Simulation summary

| Compound | System | Theory | Remark | Result |
|---|---|---|---|---|
| interstitial oxygen close to the interface between Al2O3 and Al0.25Ga0.75N(0001) | 3.8 Å into the amorphous Al2O3 from interface 1, the Ga face, (0001), of Al0.25Ga0.75N against Al2O3, bonded to 2 Al + 1 O at charge 0, bonded to 3 Al at charge -2 | HISS | one site in one model; the same calculation in HSE06 missed its lab check | effective Hubbard correlation energy U of the defect at charge -1 -0.59 eV |
| clean β-Si3N4(0001) slab | Si atom (in Cl4Si2; bonded to 3 Cl and Si, and to N of the surface) of reacted Si2Cl6 (split into Cl4Si2 (on N and Si) and 2 × Cl (on Si)), coverage 0.67 per nm² | r2SCAN+rVV10 | the surface is metastable, as it has a lower form; other products may be lower | smallest bond length d(Si–Cl) 2.05 Å; maximum bond distance r_max(Si–Cl) 2.41 Å; bond length d(Si-Si) 2.34 Å; Si–N(surf) bond length 1.74 Å; height above the topmost non-hydrogen atom of the adsorbate-free surface 1.2 Å |
| Cd single atom + 21.8° 5/7 tilt GB (N-N bonds) in free-standing h-BN monolayer | - | RPBE on r2SCAN+rVV10 geometries | the same calculation in r2SCAN+rVV10 missed its lab check | adsorption energy at the most stable site, relative to the isolated atom (positive = bound) -0.13 eV; E_TS (through-sheet penetration, free atom = 0) 5.45 eV; energy at the most stable site relative to an adatom on the pristine sheet 0.01 eV; E_TS for penetration vs. adatom on the pristine sheet 5.33 eV |
| a-In–Ga–Zn–O with cation ratio In:Ga:Zn = 1:4:1 | O atom (bonded to 2 In, 1 Ga and 1 Zn; 3.78 Å from the defect) at an O vacancy holding one H (charge +1; as H on metal; the missing O was bonded to 2 Ga; nearest metals Ga at 1.8 Å, Ga at 2.4 Å, Zn at 2.7 Å, Ga at 2.9 Å and Zn at 3.0 Å) | r2SCAN | not checked against measurements; a learned potential made the glass; without the cell's charged background, about 0.2 eV higher per unit of positive charge; with the core hole its sign may differ | initial-state O 1s core-level binding energy shift relative to the O average in the defect-free film 0.60 eV; O 1s binding energy shift without final-state effects, relative to the same atom in the absence of the defect 0.08 eV |